Task: estimate the r²SCAN result for IrSn (R-3m).
Answer: formation energy 0.10 eV per atom